Relaxed structures from a DFT study of Ga on Hf's site near the interface of amorphous HfO2 on amorphous In3GaZn2O8

They can include metastable forms and reference structures, such as a clean host or a free molecule. Learned potentials proposed many of the starting structures, and made any amorphous part.

A periodic cell (Ga21Hf79In60O320Zn40, charge +1), relaxed in HSE06:
520
Lattice="11 11 0 -11 11 0 0 0 26.6804" pbc="T T T"
In 1.693 20.244 0.228
O 4.322 5.762 0.325
In 1.71 9.24 0.283
O 4.326 16.762 0.313
O -5.991 11.036 0.535
O 5.057 11.027 0.534
Ga 0.83 4.061 0.75
O -7.546 8.282 0.704
O 3.473 8.281 0.711
Ga 0.827 15.078 0.761
In -1.361 1.803 0.947
O -0.492 5.381 0.913
O -0.498 16.392 0.915
In -1.37 12.819 0.957
O 0.406 7.776 1.124
Zn -5.945 12.894 1.11
Zn 5.074 12.889 1.123
O 0.4 18.779 1.093
O -3.976 5.305 1.427
Zn -4.105 7.399 1.42
Zn 6.896 7.385 1.438
O -3.983 16.304 1.443
O -3.576 9.653 1.465
O 7.417 9.682 1.489
O -2.147 7.347 1.559
O -2.152 18.357 1.552
In -1.398 9.39 1.795
In -1.392 20.397 1.782
O 0.593 2.572 1.901
O 0.689 10.211 1.901
In -9.098 11.935 1.927
O 0.592 13.588 1.914
O 0.691 21.209 1.879
O 1.934 5.052 1.968
In -6.17 9.517 1.951
In 4.846 9.517 1.964
In 1.888 11.943 1.959
O 1.931 16.063 1.976
In 3.655 6.514 2.11
In 3.65 17.521 2.092
In -2.108 5.27 2.348
Zn -3.796 11.405 2.284
Ga 0.729 6.448 2.404
Zn 7.214 11.405 2.365
O 3.556 13.149 2.44
O -7.447 13.154 2.436
In -2.107 16.272 2.35
Ga 0.724 17.465 2.392
O -1.775 11.406 2.482
O 9.231 11.409 2.48
O -4.558 13.285 2.51
O 6.448 13.286 2.524
Zn -5.058 15.131 2.485
Zn 5.943 15.136 2.463
O -5.637 7.626 2.748
O -1.826 3.21 2.769
O 5.367 7.624 2.761
O -1.832 14.21 2.77
O -7.901 10.411 2.924
O 3.101 10.401 2.923
Zn 3.016 3.812 3.281
O 2.114 7.353 3.264
Zn 3.021 14.819 3.278
O 2.109 18.365 3.252
O 4.598 16.041 3.444
O 4.595 5.038 3.458
O -5.241 10.703 3.539
O 5.748 10.698 3.567
O -0.517 16.987 3.649
O -0.517 5.975 3.655
In 1.517 9.242 3.7
In 1.514 20.253 3.687
Zn -6.797 11.841 3.846
O -0.756 9.096 3.884
Zn 4.193 11.84 3.856
O -0.758 20.102 3.876
In -0.005 3.349 4.003
Zn -3.234 13.432 3.969
Zn 7.776 13.457 3.982
In -0.002 14.35 4.002
O -3.116 5.627 4.237
O -3.113 16.632 4.239
O 0.645 1.282 4.31
O 0.652 12.275 4.303
In -1.073 11.116 4.522
In 9.927 11.118 4.526
In -5.255 6.588 4.66
In 5.748 6.587 4.671
In -1.786 7.389 4.67
In -1.782 18.394 4.67
O 1.837 3.99 4.763
O 1.843 14.984 4.765
O -3.742 8.102 4.859
O 7.259 8.103 4.87
O -3.005 11.678 4.945
O 7.991 11.68 4.94
In -4.388 9.941 5.319
In 6.609 9.936 5.34
O -7.546 12.318 5.504
O 3.448 12.311 5.513
O -1.209 3.68 5.638
O -1.202 14.679 5.639
O 3.812 6.908 5.68
O -9.178 9.297 5.737
O 1.823 9.288 5.748
O -3.939 14.098 5.679
O 7.057 14.102 5.69
O 3.808 17.909 5.671
Ga -2.92 4.663 5.856
Ga -2.914 15.657 5.85
In 2.589 5.258 6.222
In 2.589 16.261 6.22
O -6.282 9.711 6.317
O 4.717 9.707 6.337
In -9.488 12.112 6.252
In 1.507 12.115 6.257
O -4.692 5.525 6.35
O -4.69 16.516 6.352
Ga -7.672 8.472 6.511
Ga 3.329 8.467 6.525
O -0.369 11.021 6.53
O 10.631 11.019 6.53
O -1.121 7.912 6.551
O -1.115 18.915 6.55
Ga -6.758 11.407 6.911
Ga 4.236 11.405 6.923
Zn -5.499 14.598 6.873
Zn 5.498 14.601 6.879
Zn 0.292 9.16 6.98
In -3.389 12.427 6.952
In 7.608 12.43 6.956
Zn 0.3 20.161 6.978
O -3.584 10.364 7.204
O 7.421 10.367 7.211
O -5.448 12.575 7.398
O 5.548 12.574 7.402
O 3.827 4.261 7.495
O -2.195 5.301 7.456
O 1.013 5.501 7.489
O 3.825 15.265 7.497
O -2.193 16.303 7.451
O 1.008 16.505 7.484
In -0.434 3.962 7.661
In -0.434 14.963 7.663
O 0.838 2.239 7.918
Ga -1.86 7.033 7.944
O -8.278 11.281 7.911
O 2.714 11.281 7.92
O 0.836 13.24 7.924
Ga -1.855 18.034 7.942
O -1.932 2.306 8.069
O -1.933 13.305 8.069
Zn -4.647 6.059 8.169
Zn -4.631 17.049 8.171
O 2.806 19.108 8.245
O 2.809 8.103 8.259
In -0.71 11.571 8.57
In 10.293 11.572 8.565
O 7.535 7.55 8.741
O -3.469 7.552 8.743
O -4.669 15.083 8.809
O 6.326 15.087 8.809
O 0.465 9.757 8.867
O 0.467 20.759 8.866
Zn 1.467 6.712 8.982
Zn 1.467 17.715 8.974
In -3.975 9.659 9.088
In 7.021 9.656 9.092
O -0.596 7.014 9.288
O -0.596 18.016 9.292
Zn -5.584 12.32 9.411
Zn 5.413 12.323 9.418
Zn -8.872 12.926 9.354
Zn 2.128 12.922 9.359
In 4.302 4.465 9.538
In -8.392 9.783 9.526
In 2.599 9.78 9.531
In 4.298 15.466 9.543
O -5.99 10.388 9.58
O 5.002 10.389 9.579
In -2.985 3.362 9.743
O -1.971 10.039 9.74
O 9.026 10.038 9.737
O -3.717 12.255 9.728
O 7.28 12.259 9.722
In -2.985 14.355 9.748
O -0.969 4.232 9.789
O -5.74 6.422 9.827
O 5.269 6.414 9.831
O -0.972 15.232 9.789
O -7.018 13.457 9.888
O 3.977 13.456 9.894
O 2.653 16.652 10.249
O 2.662 5.655 10.258
Ga -0.505 8.793 10.262
Ga -0.504 19.798 10.259
O -0.581 1.193 10.516
O -0.584 12.193 10.521
O 1.314 8.027 10.718
O -8.686 11.444 10.741
O 1.323 19.032 10.713
Ga -1.202 5.901 10.777
O 2.312 11.44 10.75
Ga -1.204 16.9 10.779
In 7.004 7.047 10.982
In -4.002 7.053 10.981
In 3.784 7.18 11.126
In 3.765 18.186 11.121
O 1.65 2.962 11.187
O -2.993 5.27 11.16
O -4.353 9.074 11.165
O 6.625 9.059 11.155
In 8.514 11.584 11.24
O 1.644 13.957 11.197
O -2.994 16.263 11.169
O -1.838 7.66 11.327
In -2.49 11.58 11.251
O -1.844 18.658 11.329
O -7.433 9.147 11.547
Ga -5.839 10.128 11.542
Ga 5.148 10.123 11.536
In -0.39 3.027 11.567
O 3.557 9.137 11.554
In -0.395 14.027 11.569
O -2.486 2.706 11.762
Zn -10.248 11.383 11.839
Zn 0.746 11.382 11.842
O -2.487 13.704 11.769
In -7.435 12.914 11.92
In 3.553 12.916 11.93
O 4.047 4.062 12.118
In 2.038 4.778 12.109
O -0.199 9.686 12.093
O 4.036 15.064 12.115
In 2.027 15.784 12.107
O -0.204 20.687 12.084
O -0.12 5.233 12.166
O -5.573 11.881 12.229
O 5.415 11.875 12.223
O -0.13 16.232 12.17
O -5.605 6.758 12.538
O 5.408 6.746 12.554
In 1.324 8.326 12.789
In 1.321 19.327 12.785
Zn -2.95 4.213 12.896
Zn -2.941 15.21 12.907
O -2.925 10.713 13.042
O 8.045 10.696 13.008
In -1.882 8.798 13.08
In -1.885 19.801 13.079
O -0.159 1.527 13.152
O 2.6 6.6 13.193
O -0.17 12.52 13.159
O 2.584 17.595 13.179
Ga 4.994 5.084 13.269
Ga 4.968 16.106 13.263
O -8.366 12.017 13.571
O 2.628 12.012 13.589
O -5.79 9.86 13.675
O 5.197 9.853 13.676
O -4.591 15.093 13.813
O 6.399 15.129 13.797
O -0.299 7.495 13.862
O -0.305 18.503 13.864
O 1.249 3.947 13.962
Zn -5.132 8.05 13.977
Zn 5.87 8.05 13.993
O 1.234 14.949 13.961
O -3.271 7.756 14.104
O 7.731 7.776 14.13
Hf -4.628 11.414 14.222
Hf 6.361 11.411 14.194
Zn -7.617 10.374 14.332
O -1.796 4.603 14.409
Hf -0.022 5.584 14.362
Zn 3.38 10.368 14.352
O -1.801 15.621 14.424
Hf -0.023 16.597 14.374
Hf 1.208 2.039 14.682
O -8.764 8.777 14.658
O 2.225 8.775 14.685
Zn 9.803 11.746 14.682
Zn -1.219 11.751 14.692
Hf 1.185 13.052 14.677
O 4.339 5.304 15.008
O 4.321 16.316 15.002
O -5.769 12.933 15.111
O 5.227 12.951 15.065
Hf 3.154 6.978 15.318
Hf 3.136 18.006 15.347
O -10.495 10.966 15.383
O 0.504 10.983 15.408
O -2.914 11.445 15.418
O 8.085 11.459 15.362
Zn -2.706 6.735 15.572
Zn -2.7 17.733 15.579
O -0.546 2.451 15.657
O -6.101 7.982 15.68
O 4.891 7.995 15.697
O -0.564 13.454 15.665
O 1.494 5.945 15.827
Hf -5.153 14.891 15.784
Hf 5.835 14.931 15.763
O 1.484 16.934 15.829
O -0.992 5.952 16.249
O -5.141 10.764 16.183
O 5.859 10.776 16.192
O -8.527 13.394 16.238
O 2.472 13.381 16.225
O -7.878 10.731 16.29
O 3.152 10.703 16.331
O -0.989 16.968 16.266
Hf -1.737 3.869 16.424
O -4.04 5.473 16.388
O -3.494 13.812 16.411
O 7.493 13.824 16.368
Hf -1.734 14.89 16.441
O -4.017 16.453 16.397
Hf 1.368 9.744 16.649
Hf -9.622 9.749 16.664
Hf 4.332 12.272 16.788
Hf -6.642 12.21 16.855
O -3.338 7.95 17.078
O 7.632 7.969 17.089
Hf -5.173 8.943 17.201
Hf 5.836 8.947 17.227
O 2.527 7.827 17.307
Hf -3.179 11.923 17.347
Hf 7.815 11.927 17.282
O 4.663 14.424 17.328
O 2.493 18.845 17.276
O -0.185 8.285 17.376
O -6.322 14.408 17.355
O -0.206 19.3 17.403
O 0.155 4.132 17.597
Hf 0.605 6.387 17.64
O 9.493 10.694 17.628
O 0.15 15.116 17.598
O -1.468 10.687 17.681
Hf 0.65 17.425 17.656
Hf 2.043 3.328 17.916
Hf 2.033 14.317 17.918
O -1.734 2.094 18.217
O -2.358 4.667 18.21
O -2.347 15.65 18.239
O -5.038 12.278 18.329
O 5.954 12.329 18.27
O -1.74 13.058 18.301
Hf -1.953 19.84 18.349
Hf -3.904 6.048 18.352
O -5.678 7.414 18.44
O 5.299 7.379 18.419
Hf -1.936 8.826 18.357
Hf -3.896 17.015 18.363
O -6.491 9.913 18.525
O -3.75 10.044 18.524
O 7.23 10.122 18.533
O 1.39 10.607 18.496
O -9.701 10.687 18.464
O 2.19 5.219 18.709
O 4.568 9.847 18.716
O -7.623 12.894 18.681
O 3.388 12.878 18.661
O 2.191 16.193 18.707
O 0.911 2.153 19.12
O 0.914 13.115 19.084
Hf -0.496 0.583 19.196
Hf 3.488 8.051 19.206
Hf -0.434 11.539 19.247
O 5.981 15.847 19.328
Hf -0.952 3.685 19.428
Hf -7.385 8.167 19.384
Hf 5.263 14.032 19.448
Hf -0.91 14.646 19.442
O -4.993 15.816 19.359
O -0.316 5.873 19.515
O -2.632 7.206 19.507
Hf -5.74 13.997 19.455
O -0.303 16.86 19.517
O -2.634 18.196 19.512
Ga 5.847 10.959 19.66
O 1.457 7.723 19.764
O 1.485 18.738 19.757
O -0.938 9.495 20.015
Hf -5.098 10.705 20.039
O -1.019 20.556 19.992
Hf 2.656 11.573 20.063
Hf -8.497 11.681 20.089
O -4.171 13.434 20.536
O 6.868 13.494 20.495
Hf 1.517 5.77 20.642
O 3.656 6.623 20.621
Hf 1.544 16.791 20.632
O 3.625 17.58 20.646
O -1.174 1.938 20.686
O -2.273 4.517 20.727
O -8.298 9.718 20.742
O -6.482 12.042 20.73
O 4.614 12.007 20.663
O -1.063 12.871 20.744
O 3.005 9.571 20.77
O -2.237 15.442 20.755
O -5.943 9.048 20.911
O 0.49 3.995 21.03
O 0.806 11.113 20.993
O -10.363 11.194 20.987
O 0.556 14.968 21.012
Hf -1.691 6.353 21.149
O -6.722 14.7 21.131
O 4.324 14.699 21.145
Hf -1.683 17.304 21.139
Hf 0.749 9.056 21.227
Hf 0.672 20.085 21.197
O 6.733 10.441 21.315
O -3.673 10.628 21.39
O 2.399 12.893 21.646
O -8.705 12.925 21.715
O 5.976 9.304 21.839
O 0.12 6.977 21.9
O 0.101 17.969 21.885
Hf -3.498 3.524 22.006
Hf -3.511 14.481 22.028
Hf 0.311 2.135 22.073
O -2.94 7.613 22.112
Hf 0.445 13.126 22.06
O -2.908 18.56 22.142
Hf 4.393 5.5 22.195
Hf 4.398 16.52 22.225
O -4.585 5.234 22.389
O -4.595 16.2 22.397
O 2.279 5.662 22.518
O 2.267 16.647 22.53
Hf -7.126 9.153 22.593
Hf 4.194 13.169 22.649
Hf 3.947 9.18 22.705
Hf -2.776 9.529 22.673
Hf 8.015 9.467 22.668
Hf -6.853 13.155 22.654
O -0.91 20.396 22.746
O -0.753 9.406 22.791
O 1.919 19.587 22.823
O 1.98 8.588 22.861
O -2.142 5.348 23.075
O -6.802 11.041 23.12
O -2.154 16.306 23.079
O 4.806 7.373 23.249
O 4.131 11.096 23.154
O 6.211 13.358 23.242
O -2.101 2.615 23.276
O -6.236 7.386 23.269
O -4.825 13.357 23.275
O -2.146 13.602 23.32
O 4.037 4.066 23.619
O 4.056 15.063 23.618
O 0.571 0.66 23.692
O 0.656 11.664 23.723
O 0.424 3.238 23.808
Hf -3.72 6.587 23.814
Hf 1.357 6.876 23.829
O 0.422 14.225 23.8
Hf -3.715 17.534 23.822
Hf 1.339 17.865 23.82
O 8.547 10.909 24.165
O -3.704 8.639 24.268
O 7.321 8.589 24.319
O -2.372 10.905 24.258
Hf -1.274 4.209 24.554
O -7.798 12.831 24.554
O 3.235 12.895 24.594
Hf -1.292 15.189 24.569
Hf -0.551 21.232 24.622
Hf -0.468 10.253 24.688
Hf -3.479 12.694 24.693
Hf 7.533 12.706 24.674
O -7.279 9.21 24.848
O 3.789 9.221 24.844
O -0.055 5.91 24.904
O -4.866 11.169 24.947
O 6.124 11.19 24.931
O -0.069 16.899 24.898
O -5.238 5.817 24.997
O 5.762 5.804 25.02
O 2.822 6.314 25.035
O 2.8 17.305 25.038
Hf 1.152 1.877 25.249
O 0.604 8.508 25.247
O 0.545 19.504 25.21
Hf -6.877 11.121 25.266
Hf 4.121 11.165 25.29
Hf 1.173 12.912 25.268
O -2.968 3.515 25.473
O -2.568 6.242 25.481
O -2.963 14.485 25.529
O -2.569 17.186 25.49
Hf 3.837 4.326 25.589
Hf -6.524 7.394 25.585
Hf 4.5 7.382 25.612
Hf 3.845 15.318 25.592
O -0.191 0.551 26.143
Hf -3.69 9.878 26.072
Hf 7.279 9.908 26.109
O -0.412 3.107 26.202
O -1.684 9.146 26.216
O -0.15 11.577 26.186
O -0.401 14.116 26.21
O -1.726 20.16 26.206
O 2.148 3.504 26.263
Zn -4.25 4.687 26.307
O 2.151 14.526 26.284
Zn -4.255 15.663 26.33
Hf -0.963 7.107 26.366
O -5.744 14.175 26.38
O 5.271 14.176 26.394
Hf -0.978 18.111 26.35
O -4.967 8.307 26.549
O -8.647 11.301 26.488
O 2.379 11.3 26.514
O 6.037 8.309 26.581
O -3.051 11.944 26.641
O 7.959 11.955 26.604
